First-principles data

formula, symmetry, case, experiment, method, remark, electron affinity (EA) [eV]
(11-20)-oriented F2HLi surface, R-3m, "outermost layer F2HLi, subsurface F2HLi, from the bulk band edges", -, r2SCAN meta-GGA, -, 0.16
(110)-oriented AgAuF6Pd surface, P4_2nm, "outermost layer F, subsurface 2 F, from the bulk band edges", -, HSE06 hybrid DFT, -, 6.52
(21-34)-oriented In6O12Te surface, R-3, "outermost layer O, subsurface In6TeO10, from the bulk band edges", -, r2SCAN meta-GGA, -, 5.01
(10-10)-oriented O3ScY surface, P6_3cm, "outermost layer O, subsurface YScO, O and O3ScY, from the bulk band edges", -, r2SCAN meta-GGA, -, 1.54
laurionite (ClHOPb), -, "(101) surface plane, outermost layer Cl, subsurface H, from the bulk band edges", -, HSE06 hybrid DFT, -, 2.27
(100)-oriented ordered BeSnAs0.5P1.5 surface, C2, "outermost layer a half-occupied layer of P, subsurface BeSn, from the bulk band edges", -, r2SCAN meta-GGA, -, 4.35
(201)-oriented B2Ca2GeO7 surface, P-42_1m, "outermost layer O, subsurface O, O and B, from the bulk band edges", -, r2SCAN meta-GGA, -, 1.51
bromellite (BeO), -, "(21-30) surface plane, outermost layer BeO, subsurface BeO, from the bulk band edges", BeO (P63mc): electron affinity = 1.5 eV, r2SCAN meta-GGA, -, -0.91
(10-11)-oriented O6PtSr3Zn surface, R-3c, "outermost layer Sr, subsurface O, from the bulk band edges", -, r2SCAN meta-GGA, -, 0.79
(001)-oriented Mg4O5V surface, I4/m, "outermost layer Mg4O5V, subsurface Mg4O5V, from the bulk band edges", -, HSE06 hybrid DFT, -, -0.37
(110)-oriented AgBHg2S4 surface, Pmn2_1, "outermost layer Ag, subsurface S, from the bulk band edges", -, r2SCAN meta-GGA, -, 4.57
(01-1)-oriented C30H26Cu3N4O10 surface, P-1, "outermost layer H (out of CH), subsurface H (out of CH2), a half-occupied layer of H, C, C (out of CH) and 2 H, from the bulk band edges", -, r2SCAN+rVV10, -, 4.00
(120)-oriented CuO4Se surface, P2_1/m, "outermost layer O, subsurface O, from the bulk band edges", -, HSE06 hybrid DFT, -, 5.40
(001)-oriented Gd2Mo3O12 surface, P-42_1m, "outermost layer O, subsurface Mo, from the bulk band edges", -, r2SCAN meta-GGA, -, 5.11
C14H8AgN5, C2/c, "(13-1) surface, ending in NH over H, H, NH and 2 H, from the bulk band edges", -, HSE06 hybrid DFT, -, 3.46
(001)-oriented ordered Mg0.4Cd0.2Zn0.4Te surface, I-4m2, "outermost layer a half-occupied layer of Cd, subsurface Te, from the bulk band edges", -, r2SCAN+rVV10, -, 3.42
SiTe2, I-42d, "(001) surface, ending in 2 Te over Si, from the bulk band edges", -, HSE06 hybrid DFT, -, 4.07
Cu2(OH)3Cl, P21/m, "(20-1) surface, ending in 2 O over H, from the bulk band edges", -, HSE06 hybrid DFT, -, 3.74
(100)-oriented Ba2O6OsSm surface, Fm-3m, "outermost layer SmOsO4, subsurface O, from the bulk band edges", -, HSE06 hybrid DFT, 4f levels left out, 2.60
(10-11)-oriented 2H-AgGaO2 surface, -, "outermost layer a half-occupied layer of Ga, subsurface O, from the bulk band edges", -, r2SCAN meta-GGA, -, 4.02
(010)-oriented Cs2O7U2 surface, C2/m, "outermost layer Cs2O7U2, subsurface Cs2O7U2, from the bulk band edges", -, HSE06 hybrid DFT, -, 1.93
(001)-oriented CaP4 surface, P2_1/c, "outermost layer a half-occupied layer of Ca, subsurface P, from the bulk band edges", -, r2SCAN meta-GGA, -, 2.97
CdIn2GeAs4, I-42m, "(001) surface, ending in half a plane of In over 2 As, from the bulk band edges", -, HSE06 hybrid DFT, -, 4.28
(11-24)-oriented AsKZn surface, P6_3/mmc, "outermost layer AsKZn, subsurface AsKZn, from the bulk band edges", -, HSE06 hybrid DFT, -, 2.52
MgTe, F-43m, "(210) surface, ending in half a plane of Mg over Te, from the bulk band edges", -, r2SCAN+rVV10, -, 3.26
(100)-oriented AuRb surface, Pm-3m, "outermost layer a half-occupied layer of Rb, subsurface Au, from the bulk band edges", -, r2SCAN meta-GGA, "The ionisation energy lies outside the usual range, so it may be wrong", 1.08
(0001)-oriented α-Fe2O3 surface, R-3c, "outermost layer Fe, subsurface 3 O, from the bulk band edges", "Fe2O3 (α, R-3c): electron affinity = 4.5 eV", HSE06 hybrid DFT, -, 2.59
(001)-oriented C3H10N2TeZn surface, Pbcm, "outermost layer H, subsurface H and N, from the bulk band edges", -, HSE06 hybrid DFT, -, 0.34
Ag2CdSiTe4, I-42m, "(101) surface, ending in half a plane of Cd over Te, from the bulk band edges", -, HSE06 hybrid DFT, -, 4.32
(001)-oriented MoO7TeZn2 surface, P2_1, "outermost layer ZnO, subsurface O, from the bulk band edges", -, HSE06 hybrid DFT, -, 3.34
(114)-oriented ordered Hf0.5Zr0.5O2 surface, I4_1/a, "outermost layer a half-occupied layer of O, subsurface a half-occupied layer of O and HfZr, from the bulk band edges", -, r2SCAN meta-GGA, -, 3.41
(010)-oriented AgCaF3 surface, Pnma, "outermost layer a half-occupied layer of AgF, subsurface F, from the bulk band edges", -, HSE06 hybrid DFT, -, 3.57